optB86b-vdW on r²SCAN geometries run on RuSi (space group #221), vacancy-mediated Sb diffusion, begun from Sb on an Ru site and an Ru vacancy, lowest pair configuration with Sb relocated to an Si site (remark: not checked against measurements; an upper bound; activation energies built on it missed their lab check) finished: migration barrier (in all three dimensions) = 3.03 eV, top of the highest hop in which the guest moves (above the lowest guest-vacancy pair) = 1.06 eV
PBEsol on r²SCAN geometries run on TaB2 (space group #191), In diffusing interstitially (remark: not checked against measurements) finished: migration barrier (within the (001) plane) = 2.38 eV, upper bound on the migration barrier (in all three dimensions) = 4.97 eV, solution energy at the highest saddle (against bulk In) = 15.00 eV, energy of the true interstitial above the lowest form, where it takes a host atom's site = 0.70 eV, migration barrier as a true interstitial, never resting on a host atom's site = 4.29 eV
r²SCAN run on RhAl (space group #221), vacancy-mediated Al self-diffusion, self-diffusion (remark: not checked against measurements; activation energies built on it missed their lab check) finished: migration barrier (in all three dimensions) = 2.19 eV
RPBE on r²SCAN geometries run on NiAl (space group Pm-3m), Sb migration by the vacancy mechanism, on Al's site, paired with a vacancy of Al (remark: not checked against measurements; an upper bound; activation energies built on it missed their lab check) finished: migration barrier (in all three dimensions) = 2.01 eV, top of the highest hop in which the guest moves (above the lowest guest-vacancy pair) = 1.41 eV